(Sc, F)-codoped HfO<sub>2</sub> in the antipolar Pbca structure (12.5% cation and 6.25% anion substitution, respectively), cell and ions relaxed to zero stress, single Hf<sub>28</sub>Sc<sub>4</sub>O<sub>60</sub>F<sub>4</sub> SQS cell / r²SCAN (remark: not checked against measurements) / pseudocubic lattice parameter, shortest axis 5.007 Å / middle pseudocubic lattice parameter 5.075 Å / max(a<sub>pc</sub>, b<sub>pc</sub>, c<sub>pc</sub>) 5.225 Å
HfO<sub>2</sub> with the monoclinic P21/c structure, Be acceptors on 9.38% of the cation sublattice, O-site vacancies (4.69%) providing charge compensation, cell and ions relaxed to zero stress, single Hf<sub>29</sub>Be<sub>3</sub>O<sub>61</sub> SQS cell / r²SCAN (remark: not checked against measurements) / pseudocubic lattice parameter, shortest axis 5.119 Å / middle pseudocubic lattice parameter 5.149 Å / max(a<sub>pc</sub>, b<sub>pc</sub>, c<sub>pc</sub>) 5.300 Å
Sr-substituted polar orthorhombic ZrO<sub>2</sub> with Sr on 3.12% of cation sites and 1.56% of the O sites vacant to compensate it, polar-phase (111) in-plane lattice, ε<sub>∥</sub> = -1%, this phase in its lowest-energy epitaxial orientation, single quasirandom Zr<sub>31</sub>SrO<sub>63</sub> supercell / r²SCAN+rVV10 (remark: not checked against measurements) / pseudocubic lattice parameter, shortest axis 5.048 Å / middle pseudocubic lattice parameter 5.088 Å / max(a<sub>pc</sub>, b<sub>pc</sub>, c<sub>pc</sub>) 5.259 Å
tetragonal (P42/nmc) HfO2 with Si on 6.25% of the cation sites, with the dopants filling adjacent cation planes in turn, normal to the polar phase's c axis, stress-free, Hf30Si2O64 cell / GGA-PBEsol (remark: not checked against measurements; the tetragonal cell is distorted, and is tetragonal only on average) / pseudocubic lattice parameter, shortest axis 5.020 Å / middle pseudocubic lattice parameter 5.046 Å / max(a<sub>pc</sub>, b<sub>pc</sub>, c<sub>pc</sub>) 5.187 Å